First-principles data

hydroxylated α-cristobalite SiO2(101) (single silanols, 4.9 OH/nm²), surface O atom (bonded to Si, and to Hf of the adsorbate; 0.3 Å below the adsorbate-free surface's top heavy atom) beside reacted Hf(OEt)4 (turned into C8H21HfO4 (with H from the slab, on O)), coverage 0.61 per nm² / r2SCAN+rVV10 (remark: other products may be lower) / bonded O–Si distance: 1.58 Å / O(surface)-Hf(adsorbate) bond distance: 2.06 Å